Simulation summary

When the intermediate in the aqueous cleavage of the Si-N bond of Si(OH)-NH at a corner of the cage Si4(NH)6, whose other corners bear H (a cluster model of silicon nitride) by OH⁻ (3 further explicit waters, etchant at 1 mol/L, associative path; at this point: adduct) is calculated with B3LYP-D4/C-PCM, the Si-N distance (bond to the leaving group) is 1.793 Å.

When the second intermediate in the aqueous cleavage of the Si-N bond of Si(NH2)2-NH in the ring Si(NH2)2NH(SiH2NH) (a cluster model of silicon nitride) by water (3 further explicit waters, in pure water, associative path; at this point: adduct) is calculated with B3LYP-D4/C-PCM, the Si-N distance (bond to the leaving group) is 2.079 Å, the Si-O distance (new bond) is 1.650 Å and the angle between the new bond and the bond to the leaving group is 93 degrees.

We ran B3LYP-D4/C-PCM on the first transition state of the Si-N bond-breaking wet-etch reaction of Si(NHSiH3)2(NH2)-NH2 (SiN_x cluster model) with aqueous HF2⁻ (3 further explicit waters, etchant at 1 mol/L, associative path; at this point: Si-F forms) and found that its Si-N distance (bond to the leaving group) is 1.717 Å, its magnitude of the imaginary frequency is 86 cm-1, its Si-F distance (forming bond) is 2.440 Å and its angle between the forming bond and the bond to the leaving group is 79 degrees.

We ran ωB97X-D3(BJ) on gaseous Si(NH2)(OMe) (name: amido(methoxo)silicon) and found that its Si-N distance is 1.707 Å, its Si-O distance is 1.661 Å and its N-Si-O angle is 97 degrees.

We ran B3LYP-D4/C-PCM on the third transition state in the aqueous cleavage of the Si-N bond of Si(NH2)2-NH in the ring Si(NH2)2NH(SiH2NH)2 (a cluster model of silicon nitride) by HF2⁻ (3 further explicit waters, etchant at 1 mol/L, associative path; at this point: H transfer) and found that its Si-N distance (bond to the leaving group) is 2.007 Å and its magnitude of the imaginary frequency is 834 cm-1.

We ran B3LYP-D4/C-PCM on the fifth intermediate in the aqueous cleavage of the Si-N bond of Si(NH2)3-NH2 (a cluster model of silicon nitride) by water (helped by H2PO4⁻) (3 further explicit waters, etchant at 1 mol/L, associative path; at this point: adduct) and found that its Si-N distance (bond to the leaving group) is 1.844 Å.

When the second transition state in the aqueous cleavage of the Si-N bond of Si(CH2SiH3)(OH)2-NHSiH3 (a cluster model of SiCN) by F⁻ (3 further explicit waters, etchant at 1 mol/L, associative path; at this point: H transfer) is calculated with B3LYP-D4/C-PCM, the Si-N distance (bond to the leaving group) is 1.949 Å and the magnitude of the imaginary frequency is 1060 cm-1.

We ran B3LYP-D4/C-PCM on the second transition state in the aqueous cleavage of the Si-N bond of Si(NHSiH3)2(NH2)-NH2 (a cluster model of silicon nitride) by acid hydrolysis with H3O⁺ (3 further explicit waters, etchant at 1 mol/L, associative path; at this point: H transfer) and found that its Si-N distance (bond to the leaving group) is 1.755 Å and its magnitude of the imaginary frequency is 202 cm-1.